According to r²SCAN+U, Gd7Cu16UO32 (P2) (remark: the magnetic order is undecided) has a total magnetic moment per atom of 0.57 μ_B/atom.

At the r²SCAN+rVV10 level, GeSe (Pnma, orthorhombic) shows a calculated VBM–CBM gap of 0.28 eV. As measured, GeSe (orthorhombic, Pnma) has a band gap of 1.16 eV.

At the r²SCAN+rVV10 level, the neutral Nb vacancy in sulvanite-type Cu₃NbS₄ (Nb-rich) shows an E_f of 6.13 eV.

At the the study of adsorption in HSE06+D4 (starting from r²SCAN's structures) level, the (010) surface of Sr4HfTi2O10 (Cmcm) shows an E_ads of CO (HSE06+D4) of -0.96 eV.

At the hybrid DFT (HSE06) level, KBa₂SrRu₂O₉ (P6₃/mmc, hexagonal) shows a calculated VBM–CBM gap of 0.00 eV.

According to r²SCAN+rVV10, CoZn₃ (I4/mmm, tetragonal) has a largest local moment of 1.27 μ_B, a magnetic polarization J of 0.24 T, an abs((N_↑ − N_↓)/(N_↑ + N_↓)) at EF of 58 % and a min(E_non-FM) − EFM of 11 meV per magnetic atom.

At the r²SCAN for the defects, against the other code's G0W0 band edges level, GaO (Pbca, orthorhombic) shows a p-type pinning energy E_pin(p) − E_VBM(G₀W₀) of 0.58 eV and an n-type pinning energy below the G0W0 conduction band minimum of -0.55 eV.

At the r²SCAN+rVV10 level, Ag2NiSiSe4 (P1) shows a formation energy per atom of -0.28 eV per atom.

At the DFT (r2SCAN) level, La₃Rh₃Si₂ (Pnma, orthorhombic) shows a theoretical density of 7.46 g/cc, a formation energy with respect to competing phases of 3 meV/atom, an atomisation energy per atom of 5.67 eV per atom and a total density of states (TDOS) at EF of 0.56 per eV per atom.

At the DFT (r2SCAN) level, Mg₁₂Pt₉Zn₄ (R3̄m, rhombohedral) shows an atomic volume of 17.0 Å³ per atom.

According to DFT (r2SCAN), Nb3VWReB4 (Pm) has an atomic volume of 11.7 Å³ per atom.

At the DFT (r2SCAN) level, the (202̄1) surface plane of ThNi₅ (P6/mmm, hexagonal) shows an electron work function of 3.87 eV.

According to DFT (r2SCAN), the (101̄0) surface plane of MgTi₆Ru₇ (R3̄, rhombohedral) has a surface formation energy of 2.71 J/m2.

According to DFT (r2SCAN), FeCo₇Cu₂Te₂ (P3̄m1, trigonal) has a theoretical density of 7.78 g/cc, a formation energy with respect to competing phases of 86 meV/atom, an atomisation energy per atom of 4.17 eV per atom and a total density of states (TDOS) at EF of 0.64 per eV per atom.

At the DFT (r2SCAN) level, Pt₃Cu₅ (P6₃/mmc, hexagonal) shows a formation energy per atom of -0.13 eV per atom.

At the HSEsol level, TlAg16Al7B8Se32 (P-4) shows a formation energy per atom of -0.42 eV per atom.